First-principles data

DFT (r2SCAN) gives N on O's site next to interstitial H in monoclinic HfO2 (space group P21/c) (charge 0, on the O site with 3 Hf at 2.04 to 2.14 Å) an average net Bader charge of 2 hafnium atoms at a distance of 2.2 Å from the defect centre of 2.62 e, a q_Bader(Hf) for one atom 2.3 Å from the defect center of 2.62 e, a q_Bader(O) for one atom 2.4 Å from the defect center of -1.30 e, an average net Bader charge of 2 oxygen atoms at a distance of 2.6 Å from the defect centre of -1.36 e, an average net Bader charge of 2 oxygen atoms at a distance of 2.7 Å from the defect centre of -1.29 e and a q_Bader(O) for one atom 2.9 Å from the defect center of -1.35 e.